Pr₂Zr₂O₅S₂ in I4/mmm, tetragonal by MS-PBEl → average volume per atom 17.7 Å3/atom
Pt₂Cu₃Au₃ in Pm, monoclinic, Pm ordering, 43% unlike pairs by EAM (force field) → average volume per atom 14.7 Å3/atom
YNi4Cd in F-43m, +0.5% biaxial strain in the (001) plane by PET-OMat-S (machine-learned potential) → average volume per atom 14.5 Å3/atom
ordered In₀.₈Ga₀.₂P₀.₈As₀.₂ in I4̄m2, tetragonal by GFN1-xTB (tight binding) → average volume per atom 25.8 Å3/atom
MgLa₃O in Pmmm, orthorhombic by MS0 → average volume per atom 27.1 Å3/atom
Ge4SSe3 in Pm, +1% uniaxial strain along [010] by LDA (remark: doubtful: it relaxed to a cell whose proportions differ from the given one's by over 8%) → average volume per atom 21.6 Å3/atom
IrAlO₄ in I4₁md, tetragonal by r2SCAN → average volume per atom 9.8 Å3/atom
Ti₂SiN in R3̄m, rhombohedral by PET-MAD-S 1.6 (machine-learned potential) → average volume per atom 12.5 Å3/atom
AuInO₂ in P6₃/mmc, hexagonal by optB88-vdW → average volume per atom 15.4 Å3/atom
NaYSSe in R3m, rhombohedral by r2SCAN → average volume per atom 24.0 Å3/atom
Dy2Pt5Si2 in P4/mmm by PET-OMat-S (machine-learned potential) → average volume per atom 17.4 Å3/atom
Co₅Si₆ in Immm, orthorhombic by PBEsol → average volume per atom 10.9 Å3/atom
Ba₂GaNbO₆ in Fm3̄m, cubic by HSE06 → average volume per atom 13.0 Å3/atom
Ta₄IrCu₃Al₄ in Amm2, orthorhombic, at 10 gigapascals by PBEsol → average volume per atom 13.8 Å3/atom
WTi₂IrO₈ in Cmm2, orthorhombic, +1.5% strain applied along the [001] axis by r2SCAN → average volume per atom 10.9 Å3/atom
ordered Ga₀.₈Al₀.₂Sb in Cm, monoclinic, +1.6% isotropic strain within the (112̄0) plane by PET-MAD-S 1.6 (machine-learned potential) → average volume per atom 29.7 Å3/atom
Cu2ZnSnSe2Te2 in C2 by PET-MAD-S 1.6 (machine-learned potential) → average volume per atom 25.9 Å3/atom
Pb5SSe3Te in R3m by PET-OMat-S (machine-learned potential) → average volume per atom 30.4 Å3/atom
In₂SnS in P1, triclinic by SevenNet-0 (machine-learned potential) → average volume per atom 32.9 Å3/atom
Ca₂LaInSi in I4mm, tetragonal, -1.5% isotropic strain within the (001) plane by PET-MAD-S 1.6 (machine-learned potential) → average volume per atom 28.2 Å3/atom
Nb2CrFe3 in P63/mmc, +1.2% uniaxial strain along [0001] by PET-OMat-S (machine-learned potential) → average volume per atom 13.2 Å3/atom
InSb₃S₂Te₄ in Pm, monoclinic, -1% isotropic strain within the (001) plane by rev-vdW-DF2 → average volume per atom 29.6 Å3/atom
Fe₃Pt₂ in P3̄m1, trigonal by EAM (force field) → average volume per atom 13.7 Å3/atom
Ba5Mg in C2/m by PBEsol → average volume per atom 51.5 Å3/atom
NiAl₂ in C2/m, monoclinic, +0.75% isotropic strain within the (100) plane by r2SCAN → average volume per atom 13.4 Å3/atom
GaAlN2 in P3m1, P3m1 order with 12% unlike pairs by PET-OMAD-S (machine-learned potential) → average volume per atom 10.9 Å3/atom
CdHgZn2S4 in Aem2 by N12 → average volume per atom 22.0 Å3/atom
Be₂Zn₃S₅ in R3m, rhombohedral by PET-MAD-S 1.6+D3(BJ) (machine-learned potential) → average volume per atom 17.2 Å3/atom
Ag₈In₃Bi in R3m, rhombohedral by HSEsol → average volume per atom 19.8 Å3/atom
Fe₇Pt in I4/mmm, tetragonal by EAM (force field) → average volume per atom 11.6 Å3/atom
YSc₂InN₄ in P2/m, monoclinic by MACE-MPA-0 (machine-learned potential) → average volume per atom 12.6 Å3/atom
LiLa2FeO6 in R-3, +0.75% uniaxial strain along [0001] by PBEsol (remark: not the ground state) → average volume per atom 11.0 Å3/atom